Simulation summary

CaHgCl2 (space group R-3m) by r²SCAN+rVV10 → electron mass (in the ab plane) 0.33 m_e, electron mass (along c) 3.1 m_e
BaMn(PO4)ClF (space group P21/c) by r²SCAN+U → electron mass (along c) 0.47 m_e, electron mass (along b) 0.51 m_e
CuMg30MnO32 (space group P4/mmm) by r²SCAN+U → electron mass (in the ab plane) 8.9 m_e
AlGaHgS4 (space group I-4) by r²SCAN → electron mass (in the ab plane) 0.24 m_e, electron mass (along c) 0.36 m_e
Rb3NaFe2Cl8 (space group C2/m) by r²SCAN+U+rVV10 → electron mass (along b) 9.8 m_e
boron nitride (space group P-6m2) by r²SCAN+rVV10 → electron mass (in the ab plane) 0.52 m_e, electron mass (along c) 4.3 m_e
Y2Ag2NpS6 (space group C2/m) by r²SCAN → electron mass (at 3° from a) 5.0 m_e, electron mass (along b) 5.2 m_e, electron mass (at 3° from the normal to the ab plane) 16 m_e
K2ReCl6 (space group P4/mnc) by r²SCAN+rVV10 → electron mass (in the ab plane) 1.3 m_e